Formula; Space group; Case; Functional; Remark; Result
4H-SiC; P6_3mc, hexagonal; defect pair of a F-for-C substitution and a Si-on-C antisite, 4H polytype, charge 0, spin 1/2, on the quasi-cubic site of C and the quasi-cubic site of C, about C1 symmetry, nucleus: F with 1 Si at 1.62 Å, part of the defect, 2.19 Å from the atom with the most spin; r2SCAN on HSE06 geometries; -; site spin magnetisation (Voronoi-cell integration) 0.061 electrons
pristine (111) facet of Ni; -; ordered monolayer of the sulfonic acid C8H18O3S (R-SO3H → RSO3* + ½ H2, R = octyl); r2SCAN+rVV10 on rev-vdW-DF2 geometries; this kind of calculation missed its lab check; grafting density giving the lowest per-molecule energy (of 3.21, 3.85 and 4.81) 4.81 molecules/nm²